* Mg3Y3PdCuAl (P3), neutral Pd-on-Mg antisite, 27-atom cell: HSE06 electronic density of states near the Fermi level (within about 0.4 eV) 0.608 states/eV per atom